Computed values

compound, space group, functional, remark, ΔHf [eV per atom]
MoRh, P2/m, r²SCAN, -, -0.19
Pb2Sn2HgTe5, Cm, LAK, doubtful: it includes the strain energy of another functional's geometry, -0.24
HfTa2, P-6m2, GGA-PBEsol, -, 0.25
Zr4AlC2Sb, P-6m2, mBEEF, -, -0.84
La3GaO, Pm-3m, WC, -, -1.43
Tl3IBr2, Immm, LDA, -, -0.89
PdNiIn2, Fm-3m, BEEF-vdW, -, -0.25
Sc5AgS8, F-43m, GGA-PBEsol, -, -1.74